DFT results

Crystal	Space group	System	Functional	Result
ScInSi₂O₇	C2	(010)-plane biaxial strain: +1%	GGA-PBEsol	unit cell dimension a 6.636 Å; b-axis length 8.488 Å; unit-cell edge length c 4.764 Å; theoretical density 4.160 g/cc; average nearest-neighbor distance ⟨d_NN⟩ 1.723 Å; smallest first-neighbour distance of silicon 1.627 Å
intermetallic Mn₂Ir₃Cu₃	P-4m2	external pressure of 15 GPa	GGA-PBEsol	unit cell dimension a 3.633 Å; unit-cell edge length c 7.273 Å; theoretical density 15.18 g/cc; average nearest-neighbor distance ⟨d_NN⟩ 2.537 Å
GeSi₂N₄	Imma	-	GGA-PBEsol	unit cell dimension a 5.584 Å; b-axis length 5.604 Å; unit-cell edge length c 7.915 Å; theoretical density 4.956 g/cc; average nearest-neighbor distance ⟨d_NN⟩ 1.827 Å; smallest first-neighbour distance of silicon 1.778 Å
B₂CS	R3m	external pressure of 1.5 GPa	GGA-PBEsol	unit cell dimension a 2.887 Å; theoretical density 3.087 g/cc; average nearest-neighbor distance ⟨d_NN⟩ 1.682 Å; smallest first-neighbour distance of sulfur 1.890 Å; first-shell S bond distance (max.) 1.890 Å; volumetric change -1.114 %